Crystal  Symmetry  Method  Result
trigonal Ba$_{3}$MnGe$_{2}$O$_{8}$  P$\bar{3}$m1  r²SCAN+U  4p orbital population per Ge atom (occupied states) 1.0; VBM-referenced center of mass of the occupied Ge 4p partial DOS -4.31 eV; 2p orbital population per O atom (occupied states) 5.2; VBM-referenced center of mass of the occupied O 2p partial DOS -2.65 eV
orthorhombic Cs$_{5}$PS$_{4}$Cl$_{2}$  Amm2  r²SCAN+rVV10  5p orbital population per Cs atom (occupied states) 6.0; VBM-referenced center of mass of the occupied Cs 5p partial DOS -7.92 eV; 3p orbital population per P atom (occupied states) 2.8; 3p orbital population per S atom (occupied states) 4.9; VBM-referenced center of mass of the occupied S 3p partial DOS -1.46 eV; 3p orbital population per Cl atom (occupied states) 5.8
orthorhombic Rh$_{6}$Zn$_{5}$Ge  Cmmm  r²SCAN  4d orbital population per Rh atom (occupied states) 8.7; centroid of the occupied Rh 4d PDOS (E$_{F}$ = 0) -2.22 eV; 3d orbital population per Zn atom (occupied states) 10; centroid of the occupied Zn 3d PDOS (E$_{F}$ = 0) -6.89 eV; 4s orbital population per Ge atom (occupied states) 1.4; centroid of the occupied Ge 4s PDOS (E$_{F}$ = 0) -9.70 eV
TlSe-type InGaSe$_{2}$  -  r²SCAN+rVV10  4p orbital population per Se atom (occupied states) 4.5; centroid of the occupied Se 4p PDOS (E$_{F}$ = 0) -3.06 eV
tetragonal LaRh$_{2}$SbP  P4/nmm  r²SCAN  5s orbital population per Sb atom (occupied states) 1.5; centroid of the occupied Sb 5s PDOS (E$_{F}$ = 0) -10.26 eV; 5p orbital population per Sb atom (occupied states) 3.3; centroid of the occupied Sb 5p PDOS (E$_{F}$ = 0) -3.83 eV; 3p orbital population per P atom (occupied states) 3.5; centroid of the occupied P 3p PDOS (E$_{F}$ = 0) -4.11 eV
monoclinic Ac$_{2}$PaPuN$_{6}$  P2$_{1}$/c  r²SCAN  6d orbital population per Ac atom (occupied states) 1.2; VBM-referenced center of mass of the occupied Ac 6d partial DOS -2.55 eV; 5f orbital population per Ac atom (occupied states) 0.4; VBM-referenced center of mass of the occupied Ac 5f partial DOS -2.16 eV; 6d orbital population per Pa atom (occupied states) 1.9; VBM-referenced center of mass of the occupied Pa 6d partial DOS -3.10 eV
monoclinic Ag$_{8}$SeS$_{2}$  C2/m  r²SCAN  4d orbital population per Ag atom (occupied states) 9.8; centroid of the occupied Ag 4d PDOS (E$_{F}$ = 0) -4.22 eV; 4p orbital population per Se atom (occupied states) 4.8; centroid of the occupied Se 4p PDOS (E$_{F}$ = 0) -2.79 eV; 3p orbital population per S atom (occupied states) 4.9; centroid of the occupied S 3p PDOS (E$_{F}$ = 0) -3.09 eV
L12 VRh$_{3}$  -  r²SCAN  3d orbital population per V atom (occupied states) 3.7; centroid of the occupied V 3d PDOS (E$_{F}$ = 0) -2.46 eV; 4d orbital population per Rh atom (occupied states) 8.2; centroid of the occupied Rh 4d PDOS (E$_{F}$ = 0) -3.23 eV
cubic La$_{4}$Mn$_{6}$O$_{19}$  I23  r²SCAN+U  2p orbital population per O atom (occupied states) 4.8; centroid of the occupied O 2p PDOS (E$_{F}$ = 0) -2.44 eV
orthorhombic LaRuRhB$_{2}$  F222  r²SCAN  5d orbital population per La atom (occupied states) 1.9; centroid of the occupied La 5d PDOS (E$_{F}$ = 0) -3.07 eV; 4f orbital population per La atom (occupied states) 0.2; centroid of the occupied La 4f PDOS (E$_{F}$ = 0) -2.19 eV; 4d orbital population per Ru atom (occupied states) 7.2; centroid of the occupied Ru 4d PDOS (E$_{F}$ = 0) -3.04 eV
triclinic C$_{17}$H$_{15}$ClCuN$_{2}$O$_{2}$  P$\bar{1}$  r²SCAN+rVV10  2p orbital population per C atom (occupied states) 2.6; VBM-referenced center of mass of the occupied C 2p partial DOS -5.56 eV; 2p orbital population per O atom (occupied states) 4.7; VBM-referenced center of mass of the occupied O 2p partial DOS -4.56 eV; 3p orbital population per Cl atom (occupied states) 5.7; VBM-referenced center of mass of the occupied Cl 3p partial DOS -1.30 eV
monoclinic Ag$_{3}$PuBr$_{7}$  Cm  r²SCAN+U  4d orbital population per Ag atom (occupied states) 9.9; VBM-referenced center of mass of the occupied Ag 4d partial DOS -2.38 eV; 6d orbital population per Pu atom (occupied states) 2.3; 5f orbital population per Pu atom (occupied states) 5.0; VBM-referenced center of mass of the occupied Pu 5f partial DOS -2.32 eV; 4p orbital population per Br atom (occupied states) 5.3
orthorhombic La$_{3}$Co  Pnma  r²SCAN  5d orbital population per La atom (occupied states) 2.3; centroid of the occupied La 5d PDOS (E$_{F}$ = 0) -1.37 eV; 4f orbital population per La atom (occupied states) 0.2; centroid of the occupied La 4f PDOS (E$_{F}$ = 0) -1.27 eV; 3d orbital population per Co atom (occupied states) 7.9; centroid of the occupied Co 3d PDOS (E$_{F}$ = 0) -1.71 eV
orthorhombic Ca$_{2}$CuHfSe$_{5}$  Cmc2$_{1}$  r²SCAN  3d orbital population per Cu atom (occupied states) 9.6; centroid of the occupied Cu 3d PDOS (E$_{F}$ = 0) -2.54 eV; 5d orbital population per Hf atom (occupied states) 2.7; 4p orbital population per Se atom (occupied states) 4.9; centroid of the occupied Se 4p PDOS (E$_{F}$ = 0) -2.52 eV
Sr3In2Sn9  Immm  r²SCAN  5s orbital population per In atom (occupied states) 1.4; centroid of the occupied In 5s PDOS (E$_{F}$ = 0) -4.88 eV; 5p orbital population per In atom (occupied states) 2.0; centroid of the occupied In 5p PDOS (E$_{F}$ = 0) -3.67 eV; 5s orbital population per Sn atom (occupied states) 1.6; centroid of the occupied Sn 5s PDOS (E$_{F}$ = 0) -7.00 eV
tetragonal CaNiCuGe$_{2}$  I$\bar{4}$m2  r²SCAN  4p orbital population per Ge atom (occupied states) 3.4; centroid of the occupied Ge 4p PDOS (E$_{F}$ = 0) -3.21 eV